First-principles data

HSE06 hybrid DFT predicts that a substitutional Ga impurity at the In site (Ga_In) in rhombohedral In3Pd3Mg (space group No. 166) (1 in every 12 substituted) (remark: doubtful: it includes the strain energy of another functional's geometry) has a ΔE_sub of 0.07 eV.
HSE06 hybrid DFT gives a tetragonal Al5Pt4Rh(101) slab (space group No. 83) (5.6 Å slab) (remark: doubtful: it includes the strain energy of another functional's geometry) a surface energy σ of 1.60 J/m^2.
GGA-PBEsol predicts that a substitutional Nb impurity at the Ta site (Nb_Ta) in a sheet of TaHf2SSe5 (1 in every 5 substituted) (remark: doubtful: the cells may differ in a second way, such as a distortion that only some of them made, so their differences needn't come from the stated change) has a density of electronic states g(E) within roughly 0.4 eV on either side of the Fermi level of 0.294 states/eV per atom.
SOGGA predicts that hexagonal Zn3Cu13 (space group No. 187) has a density of electronic states g(E) within roughly 0.4 eV on either side of the Fermi level of 0.288 states/eV per atom.
r2SCAN meta-GGA gives a substitutional Fe impurity at the Co site (Fe_Co) in monoclinic CoLi2GeS4 (space group No. 7) (1 in every 4 substituted) a total magnetic moment per cell of 13 μB and a highest spin magnetic moment among all atomic sites of 3.391 μB.
r2SCAN meta-GGA gives tetragonal Co2HfB2 (space group No. 139) a density of electronic states g(E) within roughly 0.4 eV on either side of the Fermi level of 0.391 states/eV per atom.
r2SCAN meta-GGA predicts that a L12 Co3V(111) slab (6.0 Å slab) (remark: doubtful) has a work function φ of 4.98 eV.
GGA-PBEsol predicts that rhombohedral Zn4CdS2Se3 (space group No. 160) (remark: without LO-TO splitting) has an ω_max(Γ) of 330 cm-1.
r2SCAN meta-GGA gives Bi substituting for Te (site 1 of 2) in Ge6S3SeTe2 (space group P1) (1 in 4) (remark: doubtful: it includes the strain energy of another functional's geometry) a ΔE_sub of 0.87 eV.
GGA-PBEsol predicts that a tetragonal RuCrNb2N2(110) slab (space group No. 99) (8.5 Å slab) has a work function φ of 3.83 eV.
rVV10 gives a substitutional Bi impurity at the Se site (Bi_Se) (site 1 of 3) in monoclinic Ti2Hf2S5Se3 (space group No. 6) (1 in every 6 substituted) a density of electronic states g(E) within roughly 0.4 eV on either side of the Fermi level of 0.372 states/eV per atom.
PET-OMat-S (machine-learned potential) predicts that tetragonal Au4VSc (space group No. 123) has a volume per atom of 17.7 Å³ per atom.
r2SCAN meta-GGA predicts that the (001) surface of Ti4VN4 (space group I4/m) (8.4 Å film) has a surface energy σ of 1.66 J/m^2.
BEEF-vdW predicts that a rhombohedral BiInCs2I6(10-10) slab (space group No. 148) (7.7 Å slab) has an ionization potential (IP) of 5.72 eV.
HSE12 predicts that a (100)-oriented film of NiSr2O3Cl (~8 Å thick) has a highest spin magnetic moment among all atomic sites of 1.173 μB.
HISS predicts that a 2D slab of Ga3InSe3S has a calculated largest eigenvalue gap in the neighborhood of the Fermi level of 3.009 eV and a calculated energy of the lowest unoccupied state relative to the highest occupied state of 3.009 eV.
GGA-PBEsol predicts that an orthorhombic TiZrHf2N2(010) slab (space group No. 38) (7.5 Å slab) has a density of electronic states g(E) within roughly 0.2 eV on either side of the Fermi level of 0.868 states/eV per atom.
r2SCAN meta-GGA predicts that a neutral Te vacancy in Y4C2Te (space group P21/m) (28-atom cell) has a density of electronic states g(E) within roughly 0.4 eV on either side of the Fermi level of 0.535 states/eV per atom.
rev-vdW-DF2 predicts that a substitutional Hf impurity at the Zr site (Hf_Zr) in trigonal PdZrTe4 (space group No. 164) (1 in every 4 substituted) has a density of electronic states g(E) within roughly 0.4 eV on either side of the Fermi level of 0.458 states/eV per atom.
HSE06 hybrid DFT gives the (0001) surface of CaIrO3 (space group R-3) (4.8 Å film) (remark: doubtful: it includes the strain energy of another functional's geometry) a surface energy σ of 0.80 J/m^2.
r2SCAN meta-GGA predicts that the (110) surface of Y2V2O7 (space group C2/m) (10.7 Å film) has a magnetization M of 0.18 Bohr magnetons per atom.
GGA-PBEsol gives an orthorhombic Ni5Mg(100) slab (space group No. 65) (10.7 Å slab) a surface energy σ of 2.20 J/m^2.
HSE06+BSE predicts that a trigonal MgSr2S3(10-10) slab (space group No. 164) (3.5 Å slab) has an E_b (lowest direct exciton) of 1.373 eV and a spectral position of the lowest-energy bright exciton of 0.803 eV.
GGA-PBEsol predicts that a perovskite sodium iron trifluoride(001) slab (8.1 Å slab) has a calculated E_g of 0.00 eV.
HSE06 hybrid DFT gives a monoclinic CoY3Te(010) slab (space group No. 11) (9.7 Å slab) a density of electronic states g(E) within roughly 0.2 eV on either side of the Fermi level of 0.565 states/eV per atom.
HSE06 hybrid DFT predicts that the (11-20) surface of SrIr2CuGa4 (space group R-3m) (10.6 Å film) has a density of electronic states g(E) within roughly 0.2 eV on either side of the Fermi level of 0.333 states/eV per atom.
r²SCAN+D3(BJ) predicts that the (110) surface of Bi2Ge2O7 (space group C2/m) (11.3 Å film) has an ionization potential (IP) of 6.37 eV.
EAM (force field) gives the (11-20) surface of CoPdNi4 (space group P3m1) (3.8 Å film) a surface energy σ of 1.97 J/m^2.
HSE06 hybrid DFT predicts that the (110) surface of CaPtPdIn (space group F-43m) (9.4 Å film) has a density of electronic states g(E) within roughly 0.2 eV on either side of the Fermi level of 0.273 states/eV per atom.
BLYP gives a neutral vacancy on the Se sublattice (V_Se) in rhombohedral BiKSSe (space group No. 160) (28-atom host supercell) a calculated largest eigenvalue gap in the neighborhood of the Fermi level of 1.183 eV and a calculated energy of the lowest unoccupied state relative to the highest occupied state of 1.183 eV.
SevenNet-0 (machine-learned potential) gives orthorhombic RhCo3Y2B4C2 (space group No. 21) a volume per atom of 11.2 Å³ per atom.
SevenNet-l3i5 (machine-learned potential) gives rhombohedral Al2Ga4N3As3 (space group No. 146) a bulk modulus B of 55 GPa.